Simulation summary

| Formula | Space group | Method | Remark | ΔHf [eV/atom] |
|---|---|---|---|---|
| GaAu2Zr | Fm-3m | r²SCAN+rVV10+SOC | doubtful: it includes the strain energy of another functional's geometry | -0.49 |
| AuNiY | P2_1/c | GGA-PBEsol | - | -0.62 |
| Ga3NbTi4 | I4/mcm | r²SCAN | - | -0.49 |
| Pb5S2SeTe2 | Imm2 | HSE | - | -0.51 |